hexagonal C1 Mo1 [P-6m2, #187], neutral molybdenum vacancy, μ_Mo taken from the elemental phase by RPBE on rescaled r²SCAN geometries (remark: not checked against measurements) → formation energy 5.5 eV
cubic Al3 Sc1 [Pm-3m, #221], neutral aluminum vacancy, μ_Al taken from the elemental phase by r²SCAN+rVV10 on rescaled r²SCAN geometries (remark: not checked against measurements) → formation energy 1.6 eV
tetragonal Al3 Ru2 [I4/mmm, #139], neutral aluminum vacancy, lowest-energy V_Al site, Δμ_Al = 0 relative to the elemental phase by DFT-r2SCAN (remark: not checked against measurements) → formation energy 3.3 eV
Mo [Im-3m], neutral Mo vacancy by r²SCAN+rVV10 on rescaled r²SCAN geometries (remark: not checked against measurements) → formation energy 3.2 eV; vs expt.: Mo (Im-3m): vacancy formation energy 2.9 eV (quenching)
trigonal N1 Ta2 [P-31m, #162], neutral tantalum vacancy, μ_Ta taken from the elemental phase by DFT-r2SCAN (remark: not checked against measurements) → formation energy 2.5 eV
cubic W [Im-3m, #229], neutral tungsten vacancy by RPBE on rescaled r²SCAN geometries (remark: not checked against measurements) → formation energy 3.2 eV; vs expt.: W (bcc, Im-3m): vacancy formation energy 3.6 eV (quenching)
cubic Al2 Au1 [Fm-3m, #225], neutral gold vacancy, μ_Au taken from the elemental phase by r²SCAN+rVV10 on rescaled r²SCAN geometries (remark: not checked against measurements) → formation energy 3.1 eV
tetragonal Si2 W1 [I4/mmm, #139], neutral silicon vacancy, μ_Si taken from the elemental phase by RPBE on rescaled r²SCAN geometries (remark: not checked against measurements; vacancy energies converge slowly with the cell's size in this crystal) → formation energy 1.7 eV